Simulation summary

one Si atom on free-standing monolayer 1H-WS₂ with two S vacancies, one in each face and as close as they can be | transition-state theory on r2SCAN+rVV10 (remark: not checked against measurements; bonds of the sheet break open; rough, by a factor of ten or more; no tunnelling) | log_10[k(25 °C)/s⁻¹] for crossing the sheet-penetration barrier from the site where it lands: -36.9 | log10 k₀ (s⁻¹) for barrier crossing through the sheet from the landing site at 25 °C: 12.8 | log_10[k(400 °C)/s⁻¹] for crossing the sheet-penetration barrier from the site where it lands: -9.2 | log10 k₀ (s⁻¹) for barrier crossing through the sheet from the landing site at 400 °C: 12.8
one P atom on free-standing monolayer 1H-WSe2 with two Se vacancies, one in each face and as close as they can be | transition-state theory on r2SCAN+rVV10 (remark: not checked against measurements; bonds of the sheet break open; only between two bound sites, not for getting free; leaving the opening costs more; rough, by a factor of ten or more; no tunnelling) | log_10[k(25 °C)/s⁻¹] for crossing the sheet-penetration barrier from the site where it lands: -8.3 | log10 k₀ (s⁻¹) for barrier crossing through the sheet from the landing site at 25 °C: 12.8 | log_10[k(400 °C)/s⁻¹] for crossing the sheet-penetration barrier from the site where it lands: 3.5 | log10 k₀ (s⁻¹) for barrier crossing through the sheet from the landing site at 400 °C: 12.9
one Ne atom on free-standing monolayer 1H-MoS2 with a vacancy of one Mo and three of its S neighbours (cut from the upper face) | transition-state theory on r2SCAN+rVV10 (remark: not checked against measurements; the defect has reconstructed, with an atom moved to another site; rough, by a factor of ten or more; no tunnelling) | log₁₀ of the per-pore translocation rate in s⁻¹ from gas at 25 °C and 1 bar: -37.9 | log10(A/s⁻¹) for barrier crossing through the sheet, per pore, from the gas at 1 bar and 25 °C: 6.1 | log₁₀ of the per-pore translocation rate in s⁻¹ from gas at 400 °C and 1 bar: -13.2 | log10(A/s⁻¹) for barrier crossing through the sheet, per pore, from the gas at 1 bar and 400 °C: 6.3
individual F atom on a suspended single-layer h-BN membrane with an isolated nitrogen monovacancy, relaxed defect has inequivalent sides, one taken as the top | transition-state theory on r2SCAN+rVV10 (remark: not checked against measurements; only between two bound sites, not for getting free; leaving the opening costs more; rough, by a factor of ten or more; no tunnelling) | log10 k in s⁻¹ for penetration from the landing site, arrival from above, 25 °C: -44.6 | log10 of the prefactor for crossing the barrier through the sheet in s⁻¹ (from where it lands from above, 25 °C): 12.7 | log10 k in s⁻¹ for penetration from the landing site, arrival from above, 400 °C: -12.7 | log10 of the prefactor for crossing the barrier through the sheet in s⁻¹ (from where it lands from above, 400 °C): 12.7
one Ne atom on free-standing pristine monolayer InSe | transition-state theory on r2SCAN+rVV10 (remark: not checked against measurements; rough, by a factor of ten or more; no tunnelling) | log₁₀ of the per-pore translocation rate in s⁻¹ from gas at 25 °C and 1 bar: -32.5 | log10(A/s⁻¹) for barrier crossing through the sheet, per pore, from the gas at 1 bar and 25 °C: 5.7 | log₁₀ of the per-pore translocation rate in s⁻¹ from gas at 400 °C and 1 bar: -10.9 | log10(A/s⁻¹) for barrier crossing through the sheet, per pore, from the gas at 1 bar and 400 °C: 6.0
one HF molecule on free-standing graphene with a four-atom hole (one C and its three neighbours) | transition-state theory on rev-vdW-DF2 on r2SCAN+rVV10 geometries (remark: not checked against measurements; assumes that the spin changes freely; rough, by a factor of ten or more; no tunnelling) | log₁₀ of the per-pore translocation rate in s⁻¹ from gas at 25 °C and 1 bar: -32.0 | log₁₀ of the per-pore translocation rate in s⁻¹ from gas at 400 °C and 1 bar: -11.4
one He atom interacting with a free-standing 1H-MoTe₂ monolayer containing one V_Te on its top face | transition-state theory on RPBE-D3(0) on r2SCAN+rVV10 geometries (remark: not checked against measurements; rough, by a factor of ten or more; no tunnelling) | log₁₀ of the per-pore translocation rate in s⁻¹ from gas at 25 °C and 1 bar: -61.3 | log₁₀ of the per-pore translocation rate in s⁻¹ from gas at 400 °C and 1 bar: -23.4
one Br atom on free-standing monolayer 1H-MoS2 with two S vacancies, one in each face and as close as they can be | transition-state theory on rev-vdW-DF2 on r2SCAN+rVV10 geometries (remark: not checked against measurements; bonds of the sheet break open; new bonds form within the sheet; the atom probably desorbs more easily than it passes; rough, by a factor of ten or more; no tunnelling) | log_10[k(25 °C)/s⁻¹] for crossing the sheet-penetration barrier from the site where it lands: -53.2 | log_10[k(400 °C)/s⁻¹] for crossing the sheet-penetration barrier from the site where it lands: -16.6
one Br atom on free-standing h-BN monolayer with a V4 pore (one N plus three neighbours removed) whose 6 rim atoms each bond one H | transition-state theory on r2SCAN+rVV10 (remark: not checked against measurements; the atom probably desorbs more easily than it passes; rough, by a factor of ten or more; no tunnelling) | log_10[k(25 °C)/s⁻¹] for crossing the sheet-penetration barrier from the site where it lands: -18.9 | log10 k₀ (s⁻¹) for barrier crossing through the sheet from the landing site at 25 °C: 11.3 | log_10[k(400 °C)/s⁻¹] for crossing the sheet-penetration barrier from the site where it lands: -2.0 | log10 k₀ (s⁻¹) for barrier crossing through the sheet from the landing site at 400 °C: 11.4
one P atom on suspended monolayer hexagonal BN with a single B vacancy, its 3 rim atoms substituted with O | transition-state theory on r2SCAN+rVV10 (remark: not checked against measurements; bonds of the sheet break open; the atom probably desorbs more easily than it passes; assumes that the spin changes freely; rough, by a factor of ten or more; no tunnelling) | log_10[k(25 °C)/s⁻¹] for crossing the sheet-penetration barrier from the site where it lands: -29.3 | log10 k₀ (s⁻¹) for barrier crossing through the sheet from the landing site at 25 °C: 10.1 | log_10[k(400 °C)/s⁻¹] for crossing the sheet-penetration barrier from the site where it lands: -7.2 | log10 k₀ (s⁻¹) for barrier crossing through the sheet from the landing site at 400 °C: 10.2